Calculated properties

Formula  Space group  Case  Functional  QTAIM atomic charge of O in the ground state [e]  Change in O Bader charge relative to the perfect crystal [e]
monoclinic HfO₂  P2₁/c  Mg(Hf)-Y(Hf) pair, charge -1, atom: O with 1 O at 1.50 Å, 1 Mg at 2.08 Å, 1 Hf at 2.21 Å and 1 Y at 2.85 Å, 2.1 Å from the defect  r2SCAN  -0.75  0.54